PBEsol gives cubic K2CaZnF6 (space group Fm-3m) (remark: without LO-TO splitting) an ω_max(Γ) of 512 cm-1. HSE06 predicts that Ba2LaTaO6 (space group R-3) (-2% biaxial strain in the (0001) plane) has a calculated lowest direct bandgap of 4.989 eV. HSE06 gives trigonal Hg4Si3GeTe4 (space group P3m1) (remark: doubtful: it includes the strain energy of another functional's geometry) an alloy formation enthalpy from the P3m1 parent compounds HgGeTe and HgSiTe of 1.840 meV per atom. r2SCAN predicts that monoclinic SrTiNb2O8 (space group C2/m) has a formation energy of -3.04 eV/atom. r2SCAN gives tetragonal Rb3NbO4 (space group I4/mmm) a compression modulus of 63 GPa. PBEsol gives hexagonal Sr3ZnGe3Si2 (space group P-62m) an elastic tensor component C33 of 76.68 GPa, an elastic tensor component C44 of 25.39 GPa, a Voigt-Reuss-Hill Poisson ratio ν_VRH of 0.284, a longitudinal sound velocity vl (polycrystalline) of 3.976 km s⁻¹, a transverse acoustic velocity vT in polycrystalline form of 2.185 km s⁻¹ and a Debye temperature from elastic constants of 256.1 K. PET-OMat-S (machine-learned potential) gives rhombohedral SrCa3Mg6Ga2 (space group R3m) a lowest Γ-point phonon frequency excluding acoustic modes (imaginary reported as negative) of 52.45 cm-1. r2SCAN gives Ag9Pt (space group P4/mmm) a DOS within ~0.2 eV of EF of 0.274 states/eV per atom. When unstrained TiRh3 (Pm-3m) is measured, the density is 10.51 g/cm³. r2SCAN predicts that L12 TiRh3 (+3% uniaxial strain along [001]) has a mass per unit volume of 10.50 g cm⁻³, an average nearest-neighbor distance of 2.676 Å, a shortest center-to-vertex distance in the Ti coordination polyhedron of 2.676 Å, a largest Ti–ligand distance in the first coordination shell of 2.730 Å and an average transverse strain of -0.929 %. HSE06 gives rhombohedral CoPdNi2 (space group R3m) (+2.4% biaxial strain in the (0001) plane, other dimensions held) a magnetic moment per atom of 1.01 μB/atom. LDA gives tetragonal MgCu (space group P4/mmm) a ρλ figure of merit for c-axis transport of 8.215 10⁻¹⁶ Ω m². PET-OMat-S (machine-learned potential) gives tetragonal Y3Pt2Ga (space group P4/mmm) a formation energy of -1.01 eV/atom.